Simulation summary

Q: What does r2SCAN with HSE06 band edges give for the LuTa/a-HfSiO₄ interface (remark: a learned potential made the glass; doubtful)?
A: The hole barrier is 5.07 eV.

Q: What does r2SCAN with HSE06 band edges give for the RuV/a-SiO₂ interface (remark: a learned potential made the glass; doubtful)?
A: The hole barrier is 5.149 eV.

Q: What does r2SCAN with HSE06 band edges give for the largely disordered lead/a-HfO₂ interface, with 4.5 O/nm² at the interface (remark: a learned potential made the glass; doubtful)?
A: The hole barrier is 3.245 eV.

Q: What does r2SCAN with hybrid band edges give for a film of a-Ba₀.₈La₀.₂O₁.₁ on gallium nitride (remark: a learned potential made the glass)?
A: The hole barrier is -0.172 eV.